First-principles data

1. Y2Ni2Sn (Immm): r2SCAN meta-GGA lattice constant a 4.260 Å, lattice constant b 5.599 Å, lattice constant c 8.317 Å, density 6.928 g/cm³, mean distance to the nearest neighbour 2.664 Å, shortest distance between two atoms 2.372 Å